Simulation summary

Task: estimate the DFT (PBE) result for PbMgO₂ (P4/nmm).
Answer: calculated band gap 1.83 eV

Task: estimate the PBE0@PBE result for ordered Hf₀.₅Zr₀.₅S₂ (C2/m).
Answer: calculated band gap 2.29 eV